Calculated properties

At the PET-OMat-S (machine-learned potential) level, GaAlPt2 (space group No. 123) shows a maximum zone-centre vibrational frequency of the computational cell of 246.7 cm^-1.
At the MACE-MPA-0 (machine-learned potential) level, AlAuPd4 (space group No. 2) shows a maximum zone-centre vibrational frequency of the computational cell of 217.4 cm^-1.
According to HSE06, Mo3WO12 (space group Pm) has a maximum zone-centre vibrational frequency of the computational cell of 1063 cm^-1.
According to PBEsol, SiGeO4 (space group No. 1) has a maximum zone-centre vibrational frequency of the computational cell of 1093 cm^-1 and a mixing energy relative to GeO2 and SiO2 in the C2 structure of 12.53 meV atom⁻¹.
At the PET-OMat-S (machine-learned potential) level, Ru2YP2 (space group No. 69) shows a maximum zone-centre vibrational frequency of the computational cell of 407.9 cm^-1.
At the GAM level, SiSO (space group No. 24) shows a maximum zone-centre vibrational frequency of the computational cell of 942.2 cm^-1.
At the r2SCAN+D3(BJ) level, zirconium diselenide (ZrSe2) (space group No. 36) shows a maximum zone-centre vibrational frequency of the computational cell of 264.4 cm^-1.
According to PET-OMat-S (machine-learned potential), AgPt4 (space group No. 12) has a maximum zone-centre vibrational frequency of the computational cell of 203.5 cm^-1.
According to MACE-MPA-0 (machine-learned potential), V3GeS8 (space group Immm) has a maximum zone-centre vibrational frequency of the computational cell of 365.6 cm^-1.
At the PBEsol level, BeHg3Te2S2 (space group Cmm2) shows a maximum zone-centre vibrational frequency of the computational cell of 535.6 cm^-1.
At the PBEsol level, GaAlMg2As2O2 (space group No. 7) shows a maximum zone-centre vibrational frequency of the computational cell of 589.8 cm^-1, a mixing energy relative to MgGaAsO and MgAlAsO in the Pca21 structure of 0.602 meV atom⁻¹ and a directionally averaged hole effective mass (harmonic mean) of 1.302 mₑ.
At the rVV10 level, MoOBr2Cl2 (space group No. 1) shows a maximum zone-centre vibrational frequency of the computational cell of 924.0 cm^-1 and a mixing energy relative to MoOCl4 and MoOBr4 in the I4 structure of -0.668 meV atom⁻¹.
At the r2SCAN level, Co4YbCaGe4 (space group No. 65) shows a maximum zone-centre vibrational frequency of the computational cell of 306.4 cm^-1 and a mixing energy relative to YbCo2Ge2 and CaCo2Ge2 in the I4/mmm structure of 1.067 meV atom⁻¹.
According to r2SCAN, La2C2N4ClF (space group No. 6) has a maximum zone-centre vibrational frequency of the computational cell of 2081 cm^-1.
At the r2SCAN level, Co4Nb3TaGe4 (space group No. 215) shows a maximum zone-centre vibrational frequency of the computational cell of 314.6 cm^-1 and a mixing energy relative to NbCoGe and TaCoGe in the F-43m structure of -0.252 meV atom⁻¹.
According to HSE06, TiZr3Mg2O10 (space group No. 8) has a maximum zone-centre vibrational frequency of the computational cell of 750.8 cm^-1 and a mixing energy relative to MgTi2O5 and MgZr2O5 in the Cmcm structure of 14.00 meV atom⁻¹.
According to MACE-MPA-0+D3(BJ) (machine-learned potential), CsKTlTaSe4 (space group I222) has a maximum zone-centre vibrational frequency of the computational cell of 269.1 cm^-1 and a mixing energy relative to K2TlTaSe4 and Cs2TlTaSe4 in the I-42m structure of 4.708 meV atom⁻¹.
At the MACE-MPA-0 (machine-learned potential) level, alpha-tungsten(VI) oxide (space group No. 130) ((001) in-plane biaxial strain of +2%, no out-of-plane cell relaxation) shows a maximum zone-centre vibrational frequency of the computational cell of 998.6 cm^-1, a strain energy of 13.00 meV atom⁻¹ and an average in-plane stress (tensile positive) of 8.321 GPa.
According to HSE06, Ba8Sb3P (space group Amm2) has a maximum zone-centre vibrational frequency of the computational cell of 158.1 cm^-1.
At the r2SCAN level, bismuth antimonide (BiSb) (space group No. 160) shows a maximum zone-centre vibrational frequency of the computational cell of 137.9 cm^-1 and a ΔH_mix from the R-3m end members Bi and Sb of -10.54 meV atom⁻¹.
According to r2SCAN+D3(BJ), FrCsAgInCl6 (space group F-43m) has a maximum zone-centre vibrational frequency of the computational cell of 286.5 cm^-1 and a mixing energy relative to Fr2AgInCl6 and Cs2AgInCl6 in the Fm-3m structure of 0.208 meV atom⁻¹.
According to SevenNet-0 (machine-learned potential), Mn6V4TiHf (space group No. 139) has a maximum zone-centre vibrational frequency of the computational cell of 252.9 cm^-1 and a mixing energy relative to TiV2Mn3 and HfV2Mn3 in the P4/mmm structure of 7.686 meV atom⁻¹.
According to HSE06+D3, Zr3S4Se2 (space group No. 157) has a maximum zone-centre vibrational frequency of the computational cell of 328.1 cm^-1.
At the SevenNet-l3i5 (machine-learned potential) level, NiRh5 (space group No. 123) shows a maximum zone-centre vibrational frequency of the computational cell of 294.3 cm^-1.